With SevenNet-l3i5 (machine-learned potential), we obtain for cubic Re2CoGa (F-43m) a formation energy from the elements of 0.14 eV/atom.
With MACE-MPA-0 (machine-learned potential), we obtain for monoclinic Cs2NaInI4 (P2/m) (+1% biaxial strain in the (001) plane) a ΔE vs. the undeformed cell of 0.453 meV atom⁻¹ and an average in-plane stress (tensile positive) of 0.144 GPa.
With PBEsol, we obtain for La2MnZnN (P4/mmm) an average DOS within approximately ±0.4 eV of the Fermi level of 0.721 states/eV per atom, a G_VRH of 46.28 GPa, a Young's modulus E in the Hill approximation of 117.3 GPa, a highest spin moment of any atom of 2.258 μB, a ν_VRH of 0.267 and a polycrystalline longitudinal elastic wave velocity vl of 4.613 km s⁻¹.
With r2SCAN+SOC, we obtain for monoclinic ZrSeTe (C2/m) (+1.6% uniaxial strain along [100]) an average DOS within approximately ±0.2 eV of the Fermi level of 0.113 states/eV per atom.
Calculations on cubic TiPdNiGa (F-43m) with PBEsol yield a volume per atom of 13.6 Å^3/atom.
With rSCAN, we obtain for Al2PSb (R3m) (at 1 GPa) a theoretical minimum direct energy gap of 0.894 eV.
Calculations on rhombohedral CsRb2SbF6 (R3) with PBEsol yield a lowest ω_opt(Γ) (< 0 if imaginary) of 63.18 cm^-1.
With MACE-MPA-0 (machine-learned potential), we obtain for tetragonal Ti4TaRu3Al2 (P4mm) a C44 of 75.59 GPa, a ν_VRH of 0.327, a polycrystalline longitudinal elastic wave velocity vl of 5.459 km s⁻¹, a speed of sound (shear waves, polycrystal) of 2.769 km s⁻¹ and an elastic-constant Debye temperature TD of 371.4 K.